Task: estimate the PBE0-D3(BJ)/SMD//B3LYP-D4 result for HF2⁻-mediated Si–Sn bond scission in the SiGeSn model cluster SiH3-SnH3 in water (with 3 extra explicit water molecules and 1 M etchant, via an associative route) (remark: this method missed its lab check; the change with temperature is unreliable).
Answer: log10 of the reaction rate per bond in 1/s from the Eyring equation at 80 °C with 1 M etchant 2.7

Q: What does harmonic transition-state theory on optB88-vdW//rev-vdW-DF2 give for the reaction SiH* → H* + Si* on Ru(0001) precovered with 11.8 F per nm² (1.02 nm² cell) (remark: the same calculation in rev-vdW-DF2 missed its lab check on clean surfaces' barriers; an adsorbed state may be short-lived; only an estimate, as no saddle converged)?
A: The log10 of the forward rate constant in s⁻¹ at 200 °C is 5.4, the log10 of the forward rate constant in s⁻¹ at 300 °C is 6.7 and the log10 of the forward rate constant in s⁻¹ at 400 °C is 7.6.

Task: estimate the RPBE result for Cu self-diffusion along the coincidence interface of Cu(001) with TiN(001) (13:9 coincidence cell, rotation angle 33.7°, TiN strained by 1.5% and 1.5%) (remark: the same calculation in r2SCAN missed its lab check; an idealized interface).
Answer: activation energy Q for diffusion parallel to [110], incl. any defect formation 0.74 eV, activation energy Q for diffusion parallel to [-110], incl. any defect formation 0.74 eV and change in diffusion activation energy from bulk to boundary (direction of lowest activation energy) -0.96 eV

Q: What does r²SCAN give for an In atom (bonded to 5 O; 3.67 Å from the defect) at an O vacancy (charge +2; the missing O was bonded to 1 In and 3 Zn; nearest metals Zn at 2.4 Å, Zn at 2.4 Å, Zn at 2.4 Å, In at 2.6 Å and Zn at 3.1 Å) in In-Ga-Zn oxide (amorphous, 1:1:4 metal atomic ratio) (remark: such values missed their lab check, which had only other elements; a learned potential made the glass; includes a lasting rearrangement of the glass)?
A: The QCC C_Q for In-115 is 201 MHz and the η (EFG) is 0.41.

Q: What does PBEsol give for Zn-doped polar orthorhombic Hf0.5Zr0.5O2 (Pca2₁) with Zn on 3.12% of cation sites and charge-compensating vacancies on 1.56% of O sites ((111) film, biaxial strain ε = -2%, one quasi-random cation arrangement in a Zr16Hf15ZnO63 cell) (remark: not checked against measurements)?
A: The orientationally averaged static dielectric constant, clamped cell is 23.5, the through-thickness static dielectric constant at fixed strain is 24.8, the average high-frequency dielectric constant ε_∞ is 5.30, the ε_aa(0) at fixed strain, a being the long axis is 20.2, the ε_22^S (static) is 24.7 and the ε_33^S (static, polar axis c) is 25.5.

Task: estimate the transition-state theory on rev-vdW-DF2//r²SCAN+rVV10 (no better than guessing on published processes) result for the initial uptake of SiHCl3 with no inhibitor on bare Si(100), with buckled dimers (p(2×2)) versus amorphous Si3N4 with 4.3 NH2 and 4.3 NH per nm² (gas-phase precursor at a pressure of 10 Pa) (remark: this method missed its lab check on sticking probabilities; first steps on ideal surfaces, not a film's selectivity; one patch of a glass that a learned potential made; the slab has a lower form; this approach missed its lab check on selectivity).
Answer: log10 uptake rate ratio (bare Si to Si3N4) at 400 °C -0.1, log10 uptake rate ratio (bare Si to Si3N4) at 500 °C 0.1 and log10 uptake rate ratio (bare Si to Si3N4) at 600 °C -0.4

Task: estimate the r²SCAN+rVV10 result for a free-standing (010) film of 6 cation layers cut from polar orthorhombic (Pca21) Hf0.5Zr0.5O2 (polar axis c, Hf and Zr in alternate planes, with 1 × (O replaced by 2 Cl) on each face per 27 Å² cell) (remark: not checked against measurements).
Answer: expansion (+) or contraction (−) of the 1–2 cation layer spacing relative to bulk (numbering starts at the outermost layer, both faces averaged) -0.6 %, expansion (+) or contraction (−) of the 2–3 cation layer spacing relative to bulk (numbering starts at the outermost layer, both faces averaged) 0.1 % and expansion (+) or contraction (−) of the 3–4 cation layer spacing relative to bulk (numbering starts at the outermost layer, both faces averaged) -0.2 %

Q: What does r²SCAN+rVV10//rev-vdW-DF2 give for Al(CH3) adsorbed on Al/Ni-terminated NiAl(110) precovered with 12.8 Al per nm² (0.94 nm² cell) (remark: the same calculation in rev-vdW-DF2 missed its lab check on clean surfaces)?
A: The formation energy, ΔE_form, using solid Al, CH4 gas and H2 gas as references is 0.01 eV and the adsorption energy penalty vs. the clean surface (positive = weaker binding) is 0.40 eV.

Q: What does r²SCAN-D4//ωB97X-D3(BJ) give for the gas-phase dissociation SiMe2(OSiMe3)2 → (CH3)3SiOSi(CH3)OSi(CH3)3 + CH3 (parent molecule: octamethyltrisiloxane) (remark: not checked against measurements)?
A: The 0 K bond dissociation energy is 3.73 eV.

Q: What does r²SCAN give for an O atom (bonded to 2 In and 2 Ga; 3.66 Å from the defect) at an O vacancy (charge +2; the missing O was bonded to 3 Ga; nearest metals Ga at 2.0 Å, Ga at 2.1 Å, Ga at 2.5 Å, In at 3.0 Å and Ga at 3.3 Å) in a-InGaO (In:Ga = 1:5) (remark: not checked against measurements; a learned potential made the glass; without the cell's charged background, about 0.2 eV higher per unit of positive charge; with the core hole its sign may differ)?
A: The ΔE_B(O 1s, initial state) with respect to the pristine-film O average is 0.06 eV and the ΔE_B(O 1s, initial state) with respect to the same site in the defect-free cell is -0.02 eV.

Q: What does r²SCAN give for Mo replacing Ga in β-Ga2O3 (charge +3, on the Ga site with 4 O at 1.84 to 1.87 Å, atom: O with 1 Mo at 1.76 Å and 1 Ga at 2.19 Å, 1.8 Å from the defect)?
A: The QTAIM atomic charge of O in the ground state is -1.05 e and the shift in the QTAIM atomic charge of O from its value in the defect-free crystal is 0.26 e.

Task: estimate the a collision-limit estimate on r²SCAN-D4//PBE0-D3(BJ) result for the gas-phase reaction SnBr4 → SnBr3 + Br (remark: not checked against measurements).
Answer: common logarithm of an upper bound on the high-pressure-limit rate constant in s⁻¹ at 200 °C -13.1, common logarithm of an upper bound on the high-pressure-limit rate constant in s⁻¹ at 300 °C -7.7 and common logarithm of an upper bound on the high-pressure-limit rate constant in s⁻¹ at 400 °C -4.0